DFT results

formula; space group; system; method; remark; result
HfZrO4; Cmmm; interstitial As, in the growth that favours it most, with chemical potentials relative to the elements of 0 eV for As; r2SCAN with HSE06 band edges; "a lower state may be missing; not checked against measurements"; "formation energy with Fermi level at valence band top (charge +2) -0.63 eV; formation energy with Fermi level at valence band top (charge +1) 2.49 eV; formation energy with Fermi level at valence band top (charge 0) 6.32 eV; formation energy with Fermi level at valence band top (charge -1) 9.28 eV; formation energy with Fermi level at valence band top (charge -2) 13.72 eV; formation energy with Fermi level at valence band top (charge -3) 16.67 eV"
3C-SiC; F-43m, #216; C-site Gd (Gd_{C}), at the chemical-potential limit giving the lowest formation energy, Δμ(Gd) = -1.19 eV, Δμ(C) = 0 eV (elemental references); r2SCAN with HSE06 band edges; "not converged with the cell's size; an unsure finite-size correction; the guest's 4f shell is frozen; not checked against measurements"; "formation energy with Fermi level at valence band top (charge +4) 6.66 eV; formation energy with Fermi level at valence band top (charge +3) 7.01 eV"
B-Ta2O5; C2/c; As on O's site, on the 8f site with 2 Ta neighbours at a mean 1.92 Å, in the growth that favours it most, with chemical potentials relative to the elements of 0 eV for As and -3.69 eV for O; r2SCAN with HSE06 band edges; "an unsure finite-size correction; not checked against measurements"; formation energy with Fermi level at valence band top (charge +5) -12.20 eV
diamond-cubic Ge; Fd-3m, #227; Y substitutional (Y_{Ge}), at the chemical-potential limit giving the lowest formation energy, Δμ(Y) = -2.07 eV, Δμ(Ge) = 0 eV (elemental references); r2SCAN with HSE06 band edges; "an unsure finite-size correction; not converged with the cell's size; not checked against measurements"; formation energy with Fermi level at valence band top (charge +1) 3.56 eV
GeAsSe; Pnna, #52; Se-site P (P_{Se}), at the chemical-potential limit giving the lowest formation energy, Δμ(P) = 0 eV, Δμ(Se) = -0.5 eV (elemental references); r2SCAN+rVV10 with HSE06 band edges; not checked against measurements; "formation energy with Fermi level at valence band top (charge +1) 0.50 eV; formation energy with Fermi level at valence band top (charge 0) 1.09 eV; formation energy with Fermi level at valence band top (charge -1) 2.16 eV; formation energy with Fermi level in mid gap 1.03 eV"
β-Si3N4; -; Si-site Sc (Sc_{Si}), at the chemical-potential limit giving the lowest formation energy, Δμ(Sc) = -3.33 eV, Δμ(Si) = -1.6 eV (elemental references); r2SCAN with HSE06 band edges + a polaron self-interaction correction; "not converged with the cell's size; not checked against measurements"; formation energy with Fermi level at valence band top (charge 0) 3.72 eV
anatase TiO2; I41/amd; interstitial H, in the growth that favours it most, with chemical potentials relative to the elements of -0.71 eV for H; r2SCAN with HSE06 band edges + a hydrogenic model with r2SCAN's band mass; not checked against measurements; formation energy with Fermi level at valence band top (charge 0) 1.28 eV
HfO2; P42/nmc, #137; O-site Si (Si_{O}), at the chemical-potential limit giving the lowest formation energy, Δμ(Si) = 0 eV, Δμ(O) = -4.77 eV (elemental references); r2SCAN with HSE06 band edges; not checked against measurements; "formation energy with Fermi level at valence band top (charge +5) -16.09 eV; formation energy with Fermi level at valence band top (charge +4) -12.32 eV; formation energy with Fermi level at valence band top (charge +2) -2.54 eV; formation energy with Fermi level at valence band top (charge +1) 2.16 eV; formation energy with Fermi level at valence band top (charge -1) 11.08 eV"
rock-salt MgO; -; Mg-site Bi (Bi_{Mg}), at the chemical-potential limit giving the lowest formation energy, Δμ(Bi) = 0 eV, Δμ(Mg) = -3.81 eV (elemental references); r2SCAN with HSE06 band edges; not checked against measurements; "formation energy with Fermi level at valence band top (charge +1) 0.17 eV; formation energy with Fermi level at valence band top (charge 0) 6.18 eV; formation energy with Fermi level at valence band top (charge -1) 12.52 eV; formation energy with Fermi level in mid gap 3.44 eV"
CuAu-ordered GaAlAs2; P-4m2; Sc on Ga's site, an ordered alloy, in the growth that favours it most, with chemical potentials relative to the elements of -3.19 eV for Sc and -0.9 eV for Ga; r2SCAN with HSE06 band edges; "not converged with the cell's size; not checked against measurements"; formation energy with Fermi level at valence band top (charge -1) 3.64 eV
monoclinic ZrO2; P21/c, #14; Zr-site Ru (Ru_{Zr}), at the chemical-potential limit giving the lowest formation energy, Δμ(Ru) = 0 eV, Δμ(Zr) = -7.65 eV (elemental references); r2SCAN with HSE06 band edges; "an unsure finite-size correction; not checked against measurements"; formation energy with Fermi level at valence band top (charge -4) 17.73 eV
BN; F-43m; Hf on B's site, in the growth that favours it most, with chemical potentials relative to the elements of -2.24 eV for Hf and -1.04 eV for B; r2SCAN with HSE06 band edges; "not converged with the cell's size; not checked against measurements"; "formation energy with Fermi level at valence band top (charge +1) 6.44 eV; formation energy with Fermi level in mid gap 9.34 eV"